DFT (r2SCAN) gives amorphous Fe-B-Nb (27 at.% B and 14 at.% Nb, balance Fe) (remark: a learned potential made the glass; this method failed its lab check) a κ$_{ph}$ at room temperature of 0.79 W/m-K. DFT (r2SCAN) gives amorphous Fe-B-Zr (16 at.% B and 10 at.% Zr, balance Fe) (remark: a learned potential made the glass; this method failed its lab check) a κ$_{ph}$ at room temperature of 0.83 W/m-K. DFT (r2SCAN) gives amorphous Fe-B-Ti (17 at.% B and 15 at.% Ti, balance Fe) (remark: a learned potential made the glass; this method failed its lab check) a κ$_{ph}$ at room temperature of 0.89 W/m-K. DFT (r2SCAN) gives amorphous Fe-B-Co-P (26 at.% B, 12 at.% Co and 11 at.% P, balance Fe) (remark: a learned potential made the glass; this method failed its lab check) a κ$_{ph}$ at room temperature of 0.79 W/m-K. DFT (r2SCAN) predicts that amorphous Fe-B-P (20 at.% B and 6 at.% P, balance Fe) (remark: a learned potential made the glass; this method failed its lab check) has a κ$_{ph}$ at room temperature of 0.95 W/m-K. DFT (r2SCAN) gives amorphous Mo-Fe-Zr-W (27 at.% Fe, 11 at.% Zr and 6 at.% W, balance Mo) (remark: a learned potential made the glass; some cells are partly ordered; this method failed its lab check) a κ$_{ph}$ at room temperature of 0.67 W/m-K. DFT (r2SCAN) gives amorphous Co61B34W5 (remark: a learned potential made the glass; this method failed its lab check) a κ$_{ph}$ at room temperature of 0.79 W/m-K. DFT (r2SCAN) predicts that amorphous Fe-P-Co-B (21 at.% P, 17 at.% Co and 14 at.% B, balance Fe) (remark: a learned potential made the glass; this method failed its lab check) has a κ$_{ph}$ at room temperature of 0.81 W/m-K. DFT (r2SCAN) predicts that amorphous Fe-Co-Nb-P (18 at.% Co, 16 at.% Nb and 7 at.% P, balance Fe) (remark: a learned potential made the glass; this method failed its lab check) has a κ$_{ph}$ at room temperature of 0.85 W/m-K. DFT (r2SCAN) gives amorphous Fe-Co-B-Ta (18 at.% Co, 10 at.% B and 8 at.% Ta, balance Fe) (remark: a learned potential made the glass; this method failed its lab check) a κ$_{ph}$ at room temperature of 0.77 W/m-K. DFT (r2SCAN) gives amorphous Ni-Pt (28 at.% Pt, balance Ni) (remark: a learned potential made the glass; this method failed its lab check) a κ$_{ph}$ at room temperature of 0.58 W/m-K. DFT (r2SCAN) gives amorphous Co-Ti-Ta-Fe (14 at.% Ti, 12 at.% Ta and 11 at.% Fe, balance Co) (remark: a learned potential made the glass; some cells are partly ordered; this method failed its lab check) a κ$_{ph}$ at room temperature of 0.74 W/m-K. DFT (r2SCAN) gives amorphous Co-B-Ta (26 at.% B and 6 at.% Ta, balance Co) (remark: a learned potential made the glass; this method failed its lab check) a κ$_{ph}$ at room temperature of 0.76 W/m-K. DFT (r2SCAN) gives amorphous Co-Ni-Nb (23 at.% Ni and 14 at.% Nb, balance Co) (remark: a learned potential made the glass; this method failed its lab check) a κ$_{ph}$ at room temperature of 0.94 W/m-K. DFT (r2SCAN) predicts that amorphous Co-B-Ga-C (29 at.% B, 7 at.% Ga and 5 at.% C, balance Co) (remark: a learned potential made the glass; this method failed its lab check) has a κ$_{ph}$ at room temperature of 0.82 W/m-K. DFT (r2SCAN) predicts that amorphous Fe-B-C (28 at.% B and 5 at.% C, balance Fe) (remark: a learned potential made the glass; this method failed its lab check) has a κ$_{ph}$ at room temperature of 0.84 W/m-K. DFT (r2SCAN) gives amorphous Co-B-Ga (25 at.% B and 5 at.% Ga, balance Co) (remark: a learned potential made the glass; this method failed its lab check) a κ$_{ph}$ at room temperature of 0.90 W/m-K. DFT (r2SCAN) gives amorphous Co-B (28 at.% B, balance Co) (remark: a learned potential made the glass; this method failed its lab check) a κ$_{ph}$ at room temperature of 0.89 W/m-K. DFT (r2SCAN) predicts that amorphous Co-B-Fe (34 at.% B and 26 at.% Fe, balance Co) (remark: a learned potential made the glass; this method failed its lab check) has a κ$_{ph}$ at room temperature of 0.85 W/m-K. DFT (r2SCAN) predicts that amorphous Co-B-Ga (10 at.% B and 5 at.% Ga, balance Co) (remark: a learned potential made the glass; some cells are partly ordered; this method failed its lab check) has a κ$_{ph}$ at room temperature of 0.98 W/m-K. DFT (r2SCAN) predicts that amorphous Fe58Nb16Si16B10 (remark: a learned potential made the glass; this method failed its lab check) has a κ$_{ph}$ at room temperature of 0.73 W/m-K. DFT (r2SCAN) predicts that amorphous Co79Fe11Y10 (remark: a learned potential made the glass; this method failed its lab check) has a κ$_{ph}$ at room temperature of 0.80 W/m-K. DFT (r2SCAN) gives amorphous Co-Nb-Si-Hf (20 at.% Nb, 15 at.% Si and 10 at.% Hf, balance Co) (remark: a learned potential made the glass; this method failed its lab check) a κ$_{ph}$ at room temperature of 0.61 W/m-K. DFT (r2SCAN) predicts that amorphous Co79P21 (remark: a learned potential made the glass; this method failed its lab check) has a κ$_{ph}$ at room temperature of 0.85 W/m-K. DFT (r2SCAN) gives amorphous Fe$_{3}$P (remark: a learned potential made the glass; this method failed its lab check) a κ$_{ph}$ at room temperature of 0.83 W/m-K. DFT (r2SCAN) predicts that amorphous Fe-B-Nb (25 at.% B and 18 at.% Nb, balance Fe) (remark: a learned potential made the glass; this method failed its lab check) has a κ$_{ph}$ at room temperature of 0.75 W/m-K. DFT (r2SCAN) gives amorphous Ni-La-P (12 at.% La and 6 at.% P, balance Ni) (remark: a learned potential made the glass; this method failed its lab check) a κ$_{ph}$ at room temperature of 0.63 W/m-K. DFT (r2SCAN) gives amorphous Fe-B-Ta (25 at.% B and 10 at.% Ta, balance Fe) (remark: a learned potential made the glass; this method failed its lab check) a κ$_{ph}$ at room temperature of 0.69 W/m-K. DFT (r2SCAN) predicts that amorphous Co-Hf-Zr (10 at.% Hf and 9 at.% Zr, balance Co) (remark: a learned potential made the glass; this method failed its lab check) has a κ$_{ph}$ at room temperature of 0.69 W/m-K. DFT (r2SCAN) predicts that amorphous Hf$_{4}$Fe (remark: a learned potential made the glass; this method failed its lab check) has a κ$_{ph}$ at room temperature of 0.45 W/m-K. DFT (r2SCAN) predicts that amorphous Co$_{4}$Ta (remark: a learned potential made the glass; this method failed its lab check) has a κ$_{ph}$ at room temperature of 0.69 W/m-K. DFT (r2SCAN) gives amorphous Fe66B29C5 (remark: a learned potential made the glass; this method failed its lab check) a κ$_{ph}$ at room temperature of 0.87 W/m-K.